Calculated properties

* GaZn2 [I4/mmm]: optPBE-vdW electronic DOS in a window of about ±0.4 eV centered on the Fermi energy 0.268 states/eV per atom
* Ca2Ga3Ir4Zn [P-4m2], neutral Ir monovacancy (site 2 of 3), 40-atom simulation cell: r2SCAN electronic DOS in a window of about ±0.4 eV centered on the Fermi energy 0.375 states/eV per atom
* WC-type NbN [P-6m2], Sc substituting for Nb, 1 in 18: r2SCAN electronic DOS in a window of about ±0.4 eV centered on the Fermi energy 0.273 states/eV per atom
* Mo4Rh5W [P4/mmm]: HSE06 electronic DOS in a window of about ±0.4 eV centered on the Fermi energy 0.413 states/eV per atom